HSE06 hybrid DFT predicts that Cu2HgSiTeS3 [Cm] has an energy relative to the composition-weighted average of Cu2HgSiTe4 and Cu2HgSiS4 in their I-42m forms of 29.77 meV/atom.
DFT-LDA predicts that HgCu2SiTe2S2 [Fmm2] (remark: doubtful: it includes the strain energy of another functional's geometry) has an energy relative to the composition-weighted average of Cu2HgSiTe4 and Cu2HgSiS4 in their I-42m forms of 55.78 meV/atom.